DFT results

1. non-crystalline InGaZnO$_{4}$, O atom (bonded to 2 Ga and 1 Zn; 2.00 Å from the defect) at an O vacancy (charge +2; the missing O was bonded to 2 Ga and 1 Zn; nearest metals Ga at 1.6 Å, Zn at 1.9 Å, Zn at 2.5 Å, Ga at 2.8 Å and Zn at 3.1 Å): HSE06 on r2SCAN geometries (remark: such values missed their lab check; a learned potential made the glass; includes a lasting rearrangement of the glass) ¹⁷O quadrupolar coupling constant C_Q 5.25 MHz